DFT results

- YScAg2 in Fm-3m: PET-OMat-S (machine-learned potential) volume per atom 22.3 Å³ per atom
- Mg2Zn2S2SeTe in Pm: PET-OMat-S (machine-learned potential) volume per atom 24.9 Å³ per atom
- Sn5GeSi3C in Cm, -4.5% biaxial strain in the (001) plane: DFT (LDA) volume per atom 22.3 Å³ per atom
- GaIn2BAs4 in P3m1: hybrid DFT (HSE06) volume per atom 23.3 Å³ per atom